Simulation summary

- tetragonal Ca1 La1 S1 Se1 in P4mm, tetragonal: PBEsol ρ<sub>calc</sub> 4.814 g/cm³, avg. NN distance r<sub>NN</sub> 2.868 Å, lattice parameter a 4.136 Å, cell parameter along the c axis 11.70 Å, average nearest-neighbor distance at the 6-coordinate La site 2.925 Å
- rhombohedral Li4 Zn3 in R-3m, rhombohedral, initial structure: R-3m: r²SCAN ρ<sub>calc</sub> 3.581 g/cm³, avg. NN distance r<sub>NN</sub> 2.620 Å, lattice parameter a 4.302 Å, cell parameter along the c axis 19.44 Å, minimum distance from Zn to any other atom 2.574 Å
- InScN2 in Pmc21: r²SCAN ρ<sub>calc</sub> 5.193 g/cm³, avg. NN distance r<sub>NN</sub> 2.119 Å, lattice parameter a 3.555 Å, cell parameter along the b axis 6.128 Å, cell parameter along the c axis 5.514 Å, average nearest-neighbor distance at the 4-coordinate Sc site 2.108 Å
- trigonal Fe1 O6 Sb2 in P-31c, trigonal: r²SCAN ρ<sub>calc</sub> 6.445 g/cm³, avg. NN distance r<sub>NN</sub> 2.012 Å, lattice parameter a 5.127 Å, cell parameter along the c axis 8.951 Å